{"compound": "ZnAl", "space_group": "P63/mmc", "method": "r²SCAN", "formation energy [eV per atom]": 0.02}
{"compound": "RbSi2P3", "space_group": "C2/c", "method": "r²SCAN", "formation energy [eV per atom]": -0.45}
{"compound": "Lu2GeO5", "space_group": "C2/c", "method": "r²SCAN", "formation energy [eV per atom]": -3.14}
{"compound": "SrGe2 (strontium digermanide)", "space_group": "Pnma", "method": "r2SCAN+rVV10", "formation energy [eV per atom]": -0.57}
{"compound": "Li2B6O9F2", "space_group": "Cc", "method": "r²SCAN", "formation energy [eV per atom]": -2.68}
{"compound": "ZrVCu4", "space_group": "F-43m", "method": "r²SCAN", "formation energy [eV per atom]": -0.09}
{"compound": "MgTe (magnesium telluride)", "space_group": "P6_3/mmc", "method": "r2SCAN+rVV10", "formation energy [eV per atom]": -1.00, "experiment": "MgTe (wurtzite, P63mc): formation enthalpy -209.3 kJ/mol (298 K)"}
{"compound": "BaCu", "space_group": "P63/mmc", "method": "PBEsol", "formation energy [eV per atom]": -0.04}
{"compound": "CsRuIrSi2", "space_group": "I-4m2", "method": "r²SCAN", "formation energy [eV per atom]": -0.40}
{"compound": "CsSc3HfGeN3", "space_group": "Cmcm", "method": "PBEsol", "formation energy [eV per atom]": -1.43}
{"compound": "Ca2CdO3", "space_group": "Fddd", "method": "r2SCAN+rVV10", "formation energy [eV per atom]": -2.64}
{"compound": "CuMo3Te6", "space_group": "P3m1", "method": "r2SCAN+rVV10", "formation energy [eV per atom]": -0.12}